compound & space group & system & functional & D(E) averaged from about 0.4 eV below to about 0.4 eV above EF [states/eV per atom] \\
\hline
Ru5CuAl6 & Cmmm & neutral Ru vacancy (site 1 of 3), 24-atom cell & PBEsol & 0.500 \\